Within r2SCAN ΔSCF on r2SCAN+rVV10 geometries, a surface Ga atom (bonded to 3 N, and to C of the adsorbate; 0.1 Å above the adsorbate-free surface's top heavy atom; one of 2 alike) beside reacted GaMe3 (split into CH3Ga (on Ga and N) and 2 × CH3 (on Ga)) on clean (10-10) surface of GaN (adsorbate coverage of 1.01 per nm²) (remark: its lab check passed, but had no case like this; its calibration, in a metal, may not carry over; other products may be lower) is found to have a core-level Ga 2p3/2 binding energy (from the vacuum level of the adsorbate-free surface, calibrated to one measured line) of 1121.53 eV.